Calculated properties

PET-OMAD-S (machine-learned potential) run on aluminium phosphate (AlPO4) (I-4, tetragonal) finished: bulk modulus B_0 = 19 GPa [lab value: AlPO4 (berlinite, P3121): bulk modulus = 29.3 GPa (single crystal, 298 K, adiabatic)]
DFT-PBEsol run on CuIn (P63/mmc, hexagonal), uniaxial strain ∥ [1-100]: +3% (remark: doubtful: the k-mesh, or the interpolation on it, may be too coarse; without LO-TO splitting) finished: top zone-centre optical mode = 248 cm-1
DFT (r2SCAN) run on WPt3In2 (P4/mmm, tetragonal) finished: softest optical mode frequency at q = 0 (negative if unstable) = 35.28 cm-1
TM run on Zn3Al (I4/mmm, tetragonal) finished: DOS within ~0.2 eV of E_F = 0.304 states/eV per atom, avg. Fermi velocity v_F = 13.69 10⁵ m/s